1. a 6-atom Mn cluster on bare GaAs(110), lowest form found, unreacted with the surface: DFT-PBEsol (remark: the same calculation in r2SCAN+rVV10 missed its lab check; a larger cell may hold a lower, longer shape; rests on an intact structure that is metastable against reacting with the surface; its magnetic state differs between methods; the flat form isn't level) cluster binding energy per atom vs. separated adatoms on the surface (positive = bound) 0.39 eV, E<sub>b</sub> = (E<sub>slab</sub> + n E<sub>atom</sub> − E<sub>cluster</sub>/slab)/n 2.98 eV, reaction energy for dissociation into adsorbed fragments of 3 and 3 atoms 0.14 eV
2. 5-atom Fe cluster on hydroxylated monoclinic HfO<sub>2</sub>(-111), with 2.3 terminal OH and 2.3 bridging OH per nm², most stable cluster geometry obtained, surface reaction not included: DFT-PBEsol (remark: the same calculation in r2SCAN+rVV10 missed its lab check; rests on an intact structure that is metastable against reacting with the surface; a cluster reacted with the surface in this method; the flat form isn't level) cluster binding energy per atom vs. separated adatoms on the surface (positive = bound) 1.49 eV, E<sub>f</sub>/atom, referenced to the bulk metal 2.03 eV, E<sub>b</sub> = (E<sub>slab</sub> + n E<sub>atom</sub> − E<sub>cluster</sub>/slab)/n 3.63 eV, reaction energy for dissociation into adsorbed fragments of 3 and 2 atoms 2.27 eV
3. Sb cluster of 4 atoms on β-Si<sub>3</sub>N<sub>4</sub>(10-10) carrying 4.5 NH<sub>2</sub>/nm² and 4.5 NH/nm², most stable cluster geometry obtained, surface reaction not included: DFT-PBEsol (remark: the same calculation in r2SCAN+rVV10 missed its lab check) cluster binding energy per atom vs. separated adatoms on the surface (positive = bound) 2.13 eV, energy cost of splitting off one atom as an isolated adatom 3.10 eV, E<sub>b</sub> = (E<sub>slab</sub> + n E<sub>atom</sub> − E<sub>cluster</sub>/slab)/n 2.69 eV, reaction energy for dissociation into adsorbed fragments of 2 and 2 atoms 2.60 eV
4. Zn_2 cluster on the clean Ta-terminated θ-TaN(0001) surface, most stable cluster geometry obtained, surface reaction not included: RPBE (remark: the same calculation in r2SCAN+rVV10 missed its lab check) cluster binding energy per atom vs. separated adatoms on the surface (positive = bound) -0.05 eV, energy cost of splitting off one atom as an isolated adatom -0.10 eV, E<sub>f</sub>/atom, referenced to the bulk metal -0.61 eV, E<sub>b</sub> = (E<sub>slab</sub> + n E<sub>atom</sub> − E<sub>cluster</sub>/slab)/n 1.35 eV